{"formula": "Lu4Sr3O9", "sg": "R3, No. 146", "case": "V_Lu (q = 0) center (site 4 of 4), 32-atom cell", "xc": "PBEsol", "calculated widest gap near the Fermi level [eV]": 3.539, "calculated gap between filled and empty levels [eV]": 0.029}
{"formula": "GaInSb2", "sg": "Pmn21, No. 31", "observed": "Ga0.5In0.5Sb (alloy, F-43m): band gap = 0.43 eV", "xc": "HSE06", "calculated widest gap near the Fermi level [eV]": 0.403, "calculated gap between filled and empty levels [eV]": 0.403}
{"formula": "Mg3YZn3", "sg": "P63/m", "xc": "PBEsol", "formation energy [eV per atom]": -0.16}
{"formula": "(110)-oriented GaInLa2 surface", "sg": "Fm-3m, No. 225", "case": "8.1 Å film", "xc": "v2-sregTM", "work function [eV]": 3.43}
{"formula": "(10-10)-oriented Al3Pd2IrY3 surface", "sg": "P-62m, No. 189", "case": "18.1 Å film", "xc": "HSE06", "remark": "doubtful: it includes the strain energy of another functional's geometry", "surface energy [J/m²]": 1.31}
{"formula": "Sc2Zn3Al", "sg": "P63/mmc", "case": "(10-10) surface, 13.6 Å film", "xc": "HSE06", "calculated band gap [eV]": 0.00}
{"formula": "CrAgTe2", "sg": "R-3m, No. 166", "xc": "r2SCAN+SOC", "density of states within about 0.2 eV of the Fermi level [states/eV per atom]": 0.122, "largest spin moment on one atom [μB]": 3.292, "largest orbital moment on one atom, in size [μB]": 0.036}
{"formula": "Co12LaB6", "sg": "R-3m, No. 166", "case": "V_Co (q = 0) center (3-fold site), 38-atom cell", "xc": "r2SCAN", "density of states within about 0.4 eV of the Fermi level [states/eV per atom]": 0.635, "spin polarisation near the Fermi level [%]": -31.75, "net spin moment of the cell [μB]": 19.17, "largest spin moment on one atom [μB]": 1.554}